DFT results

We ran r²SCAN+rVV10 on a free-standing (001) slab of tetragonal (P42/nmc) HfO2 with 8 cation layers (indexing cell: 3.6 × 3.6 × 5.2 Å, surface substitution: O → 2 F, count on each face: 2 per 25 Å² cell) (remark: not checked against measurements; the film left that phase as it relaxed, and what it became depends on the search) and found that its change from the bulk in the spacing between cation layers 1 and 2 (counted from the surface, mean of both faces) is -1.2 %, its change from the bulk in the spacing between cation layers 2 and 3 (counted from the surface, mean of both faces) is -2.0 %, its change from the bulk in the spacing between cation layers 3 and 4 (counted from the surface, mean of both faces) is -1.8 % and its change from the bulk in the spacing between cation layers 4 and 5 (counted from the surface, mean of both faces) is -1.9 %.

When a vacuum-separated Hf0.5Zr0.5O2 (-101) slab containing 8 cation layers and constructed from the monoclinic structure (space group P21/c) (hafnium and zirconium occupying alternate planes, 5 H2O added to each face of the 35 Å² cell) is calculated with r²SCAN+rVV10 (remark: not checked against measurements), the change from the bulk in the spacing between cation layers 1 and 2 (counted from the surface, mean of both faces) is -3.0 %, the change from the bulk in the spacing between cation layers 2 and 3 (counted from the surface, mean of both faces) is 2.3 %, the change from the bulk in the spacing between cation layers 3 and 4 (counted from the surface, mean of both faces) is 0.0 % and the change from the bulk in the spacing between cation layers 4 and 5 (counted from the surface, mean of both faces) is -0.1 %.

We ran r²SCAN+rVV10 on a free-standing (110) film of 8 cation layers cut from polar orthorhombic (Pca21) ZrO2 (polar axis c, with 1 × (O replaced by NH) on each face per 37 Å² cell) (remark: not checked against measurements) and found that its change from the bulk in the spacing between cation layers 1 and 2 (counted from the surface, mean of both faces) is -15.2 %, its change from the bulk in the spacing between cation layers 2 and 3 (counted from the surface, mean of both faces) is 6.9 %, its change from the bulk in the spacing between cation layers 3 and 4 (counted from the surface, mean of both faces) is -4.9 % and its change from the bulk in the spacing between cation layers 4 and 5 (counted from the surface, mean of both faces) is 2.9 %.

We ran r²SCAN+rVV10 on a free-standing rutile (P42/mnm) TiO2(110) slab with 4 cation layers (under -2% biaxial strain, clean surfaces) (remark: this method missed its lab check) and found that its change from the bulk in the spacing between cation layers 1 and 2 (counted from the surface, mean of both faces) is 0.3 % and its change from the bulk in the spacing between cation layers 2 and 3 (counted from the surface, mean of both faces) is 4.8 %.